First-principles data

Cs2InBiIBr5 (P1, triclinic) was studied in PET-OMat-S (machine-learned potential) (remark: without LO-TO splitting), where its maximum zone-center phonon frequency (no LO-TO splitting) equals 141 cm^-1.

Within HSE, MgHfNiZn (F-43m, cubic) is found to have a bulk modulus B0 of 110 GPa.

Within SCAN, Au3NbSe4 (P-43m, cubic) is found to have a formation energy from the elements of -0.4 eV/atom.

Within HISS, NaSrRhF6 (P312, trigonal) is found to have a calculated direct gap Eg,dir of 6.072 eV, a G_Hill of 24.06 GPa, a Hill-averaged Young's modulus of 63.57 GPa, an elastic constant C11 of 88.51 GPa, an elastic constant C12 of 46.57 GPa and an elastic constant C13 of 48.34 GPa.

Within PET-OMat-S (machine-learned potential), PdAuZn (Cm, monoclinic) (-2.25% (001) biaxial strain, out-of-plane dimension fixed) is found to have a softest optical mode frequency at q = 0 (negative if unstable) of 74.65 cm^-1.

Within TM, Rh3Pt (Pm-3m, cubic) is found to have a calculated E_gap of 0.0 eV.

Within GGA-PBEsol, LaHgSi (P63/mmc, hexagonal) is found to have an elastic constant C33 of 105.5 GPa, an elastic constant C44 of 54.33 GPa, a Voigt-Reuss-Hill Poisson ratio ν_VRH of 0.242, a polycrystalline longitudinal sound velocity of 4.216 km s⁻¹, a shear sound speed (polycrystalline) of 2.459 km s⁻¹ and a Debye characteristic temperature from elastic data of 281.6 K.

MgZn2S2Se (I-4m2, tetragonal) (shear strain of +1.5% between the [110] and [001] directions) was studied in r²SCAN, where its strain energy per atom equals 0.550 meV atom⁻¹ and its tangential stress equals 0.565 GPa.

CaH4Se2Br2 (C2/m, monoclinic) was studied in vdW-DF-cx, where its conduction-band effective mass equals 0.72 mₑ.

Within HSE, Cu2CdGeS3Se (Cm) (remark: without LO-TO splitting) is found to have a maximum zone-center phonon frequency (no LO-TO splitting) of 379 cm^-1.

Gd3AlC (Pm-3m, cubic) was studied in HSEsol, where its net magnetic moment μ equals 4.2 μ_B/atom.

Within GGA-PBEsol, TaW4 (R-3m, rhombohedral) ((11-20)-plane biaxial strain: +1%) is found to have a softest optical mode frequency at q = 0 (negative if unstable) of 160.2 cm^-1.

Within N12-SX, Ba2CdWO6 (I4/m) (at 2 GPa) is found to have a calculated direct gap Eg,dir of 5.056 eV.

Within r2SCAN+SOC, Ag8Al (I4/mmm) is found to have a formation energy from the elements of 0.0 eV/atom.

Ru3Al2Si (P4/mmm, tetragonal) (constrained to the Co3Al2Si lattice) was studied in LDA+SOC, where its density of states within about 0.2 eV of the Fermi energy equals 0.472 states/eV per atom.

Within r²SCAN, SrAlO3 (Pm-3m, cubic) is found to have an atomic volume of 11 Å^3/atom.

InSbO3 (R3m) (at 1.5 GPa) was studied in GGA-PBEsol, where its softest optical mode frequency at q = 0 (negative if unstable) equals 126.4 cm^-1, its mean high-frequency relative permittivity equals 4.572, its isotropically averaged refractive index n(λ → ∞) equals 2.138 and its signed birefringence (nε − nω) equals -0.084.

AlB3P2As2 (P3m1) (+2% biaxial strain in the (0001) plane) was studied in HSEsol (remark: doubtful), where its calculated direct gap Eg,dir equals 0.763 eV.

Within LDA, TiAg2Au (Fmmm, orthorhombic) is found to have a density of states within about 0.4 eV of the Fermi energy of 1.172 states/eV per atom, a largest atomic spin magnetic moment of 0.001 μ_B and a spin polarisation in the vicinity of the Fermi level of 20.32 %.

Mg2SeTe (P3m1, trigonal) was studied in r²SCAN, where its atomic volume equals 30 Å^3/atom.

rocksalt PbSe (Fm-3m, cubic) (shear strain of +3% between the [110] and [001] directions) was studied in LDA, where its strain energy per atom equals 1.015 meV atom⁻¹ and its tangential stress equals 0.461 GPa.

Within GGA-PBEsol, Rb2ZrCl2Br4 (C2/m) (-2% uniaxial strain along [010]) (remark: without LO-TO splitting) is found to have a maximum zone-center phonon frequency (no LO-TO splitting) of 302 cm^-1.

Within PET-OMat-S (machine-learned potential), rutile SnO2 (P42/mnm) (-0.8% uniaxial strain along [110]) is found to have a strain energy per atom of 0.771 meV atom⁻¹ and an axial stress under uniaxial loading (tensile positive) of -2.450 GPa.

ZrWB4 (Immm, orthorhombic) was studied in PET-OMat-S (machine-learned potential), where its bulk modulus B0 equals 256 GPa.